With r²SCAN on r²SCAN+rVV10 geometries, we obtain for one CO2 molecule in amorphous SiO2 with one OH group to six Si (modelled as Si36O75H6) (at one cell's bottleneck, in a ring of 9 Si and 9 O atoms, centred 1.22 Å from the nearest atom of the undisturbed glass, closest contact C to O 2.44 Å) (remark: not checked against measurements; the glass is a bond-switching model; a lower path may be missing) a percolation barrier for permeation through the glass, measured from the free gas of 1.52 eV and a diffusion barrier (highest point on the lowest-barrier path through the glass, relative to the lowest-energy site) of 1.73 eV.

Calculations on Cu substituting for Co at the Σ11 (113)[1-10] symmetric tilt grain boundary in fluorite CoSi2 (one solute atom per 0.94 nm²) with RPBE (remark: not checked against measurements; the fracture surfaces are metastable) yield a Rice-Wang strengthening energy per solute atom (positive = strengthening, negative = embrittling), solute in its most stable site on either fracture surface of -0.92 eV.

With ωB97M-V/SMD//B3LYP-D4 with 12 explicit outer waters, we obtain for [Ga(C3H4N2)(H2O)5]3+ in water (octahedral, singlet, ligand bound by 1 ring N, protonated at ring N; ligand, in any protonation state: imidazole) a net intrinsic atomic orbital charge of the outer-sphere water molecules of 0.92 e.

With r²SCAN, we obtain for an O atom (bonded to 1 In, 2 Ga and 1 Zn; 2.99 Å from the defect) at an O vacancy (charge +2; the missing O was bonded to 2 Ga and 1 Zn; nearest metals Zn at 2.1 Å, Ga at 2.3 Å, Ga at 2.8 Å, Zn at 3.1 Å and In at 3.1 Å) in amorphous In-Ga-Zn oxide (In:Ga:Zn = 2:1:2) (remark: not checked against measurements; a learned potential made the glass; without the cell's charged background, about 0.2 eV higher per unit of positive charge; with the core hole its sign may differ) an initial-state O 1s core-level shift (CLS) from the mean O binding energy in the defect-free film of 0.89 eV and an O 1s binding energy shift in the initial-state approximation, relative to the same atom without the defect of -0.01 eV.